Simulation summary

According to DD-PBE0 on HSE06 geometries, the lanthanum-carbon pair (LaZr–CO) in HfZrO4 (space group Pc) (polar orthorhombic phase, Hf and Zr in alternate (001) planes, charge 0, spin 1/2, on the O site with 1 Hf and 2 Zr at a mean 2.11 Å, about C1 symmetry, nucleus: O with 2 Zr at 2.00 to 2.20 Å and 1 Hf at 2.10 Å, 2.85 Å from the atom with the most spin) has an isotropic part of the ¹⁷O hyperfine tensor of -9.33 MHz, a ¹⁷O dipolar hyperfine coupling T (A∥ = a_iso + 2T) of -3.36 MHz, a ¹⁷O nuclear quadrupole coupling e²Qq/h of 0.96 MHz and a Voronoi spin population of the atom of 0.026 electrons. According to HSE06, the silicon-niobium pair (SiHf–NbHf) in monoclinic HfO2 (charge -1, spin 1, about C1 symmetry, nucleus: O with 2 Hf at 2.01 to 2.07 Å and 1 Nb at 2.15 Å, 2.15 Å from the atom with the most spin) has an isotropic part of the ¹⁷O hyperfine tensor of 2.30 MHz, a ¹⁷O dipolar hyperfine coupling T (A∥ = a_iso + 2T) of -1.89 MHz, a ¹⁷O nuclear quadrupole coupling e²Qq/h of -1.63 MHz, an EFG asymmetry parameter η of 0.50, a Voronoi spin population of the atom of 0.070 electrons and a s-projected spin magnetization within the atom's PAW sphere of -0.001 electrons. At the PBEsol on HSE06 geometries level, Ga on Al's site next to Mg on Al's site in alpha-Al2O3 (space group R-3c) (charge +1, spin 1, about C1 symmetry, nucleus: O with 4 Al at 1.87 to 2.01 Å, 2.5 Å from the atom with the most spin) shows an isotropic part of the ¹⁷O hyperfine tensor of -4.44 MHz, a ¹⁷O dipolar hyperfine coupling T (A∥ = a_iso + 2T) of -11.2 MHz, a ¹⁷O nuclear quadrupole coupling e²Qq/h of -1.02 MHz and a Voronoi spin population of the atom of 0.139 electrons. At the r²SCAN on HSE06 geometries level, the fluorine-aluminum pair (FO–AlTi) in rutile TiO2 (space group P42/mnm) (charge -1, spin 1/2, about C1 symmetry, nucleus: O with 3 Ti at 1.88 to 2.03 Å, 2.03 Å from the atom with the most spin, mean of 2 alike) (remark: in a test radical the isotropic part was over 25% off the all-electron value) shows an isotropic part of the ¹⁷O hyperfine tensor of 3.63 MHz and a ¹⁷O dipolar hyperfine coupling T (A∥ = a_iso + 2T) of -1.88 MHz. At the PBEsol on HSE06 geometries level, Sb on Hf's site in HfSiO4 (space group I41/amd) (charge 0, spin 1/2, about D2d symmetry, nucleus: O with 1 Si at 1.62 Å and 2 Hf at 2.11 to 2.27 Å, 4.54 Å from the atom with the most spin, mean of 4 alike) (remark: this charge is never the stable one) shows an isotropic part of the ¹⁷O hyperfine tensor of -7.21 MHz, a ¹⁷O dipolar hyperfine coupling T (A∥ = a_iso + 2T) of -2.15 MHz and a Voronoi spin population of the atom of 0.013 electrons. At the PBEsol on HSE06 geometries level, a molybdenum-on-zirconium substitution (MoZr) in m-ZrO2 (charge -1, spin 3/2, about C1 symmetry, nucleus: O with 3 Zr at 2.09 to 2.16 Å, 2.73 Å from the atom with the most spin) shows an isotropic part of the ¹⁷O hyperfine tensor of -11.1 MHz, a ¹⁷O dipolar hyperfine coupling T (A∥ = a_iso + 2T) of -1.62 MHz, a ¹⁷O nuclear quadrupole coupling e²Qq/h of 1.26 MHz and a Voronoi spin population of the atom of 0.052 electrons. According to r²SCAN on HSE06 geometries, the scandium-fluorine pair (ScMg–FO) in periclase (MgO) (charge +1, spin 1/2, about C2v symmetry, nucleus: O with 6 Mg at 2.08 to 2.15 Å, 3.63 Å from the atom with the most spin, mean of 4 alike) (remark: in a test radical the isotropic part was over 25% off the all-electron value) has an isotropic part of the ¹⁷O hyperfine tensor of -1.92 MHz and a ¹⁷O dipolar hyperfine coupling T (A∥ = a_iso + 2T) of -0.37 MHz. According to HSE06, the sodium-hafnium pair (Na_i–Hf_Si) in α-quartz SiO2 (space group P3221) (charge 0, spin 1/2, about C1 symmetry, nucleus: O with 2 Si at 1.62 to 1.63 Å, 3.39 Å from the atom with the most spin) (remark: this charge is never the stable one) has an isotropic part of the ¹⁷O hyperfine tensor of -17.2 MHz, a ¹⁷O dipolar hyperfine coupling T (A∥ = a_iso + 2T) of -1.71 MHz, a ¹⁷O nuclear quadrupole coupling e²Qq/h of -5.50 MHz, an EFG asymmetry parameter η of 0.12, a Voronoi spin population of the atom of 0.029 electrons and a s-projected spin magnetization within the atom's PAW sphere of 0.002 electrons. At the DD-PBE0 on HSE06 geometries level, a titanium-on-lanthanum substitution (TiLa) in hexagonal La2O3 (charge +2, spin 1/2, about Cs symmetry, nucleus: O with 4 La at 2.37 to 2.44 Å, 2.96 Å from the atom with the most spin, mean of 2 alike) shows an isotropic part of the ¹⁷O hyperfine tensor of -2.10 MHz, a ¹⁷O dipolar hyperfine coupling T (A∥ = a_iso + 2T) of -3.64 MHz, a ¹⁷O nuclear quadrupole coupling e²Qq/h of -0.60 MHz and a Voronoi spin population of the atom of 0.019 electrons.